{"compound": "ordered Hf0.5Zr0.5O2", "space_group": "Pc", "system": "Au_Hf, polar orthorhombic phase, Hf and Zr in alternate (001) planes, charge -2, spin 1/2, about C1 symmetry, nucleus: Zr with 7 O at 2.05 to 2.23 Å, 3.44 Å from the atom with the most spin", "method": "DD-PBE0 on HSE06 geometries", "remark": "not checked against measurements", "quadrupolar coupling constant of ⁹¹Zr [MHz]": -21.2}
{"compound": "monoclinic ZrO2", "space_group": "P21/c", "system": "F on O's site next to Ti on Zr's site, charge 0, spin 1/2, on the O site with 3 Zr at a mean 2.09 Å, about C1 symmetry, nucleus: Zr with 7 O at 2.07 to 2.26 Å, 3.41 Å from the atom with the most spin", "method": "HSE06 hybrid DFT", "remark": "not checked against measurements", "quadrupolar coupling constant of ⁹¹Zr [MHz]": -20.2, "quadrupole asymmetry parameter": 0.09}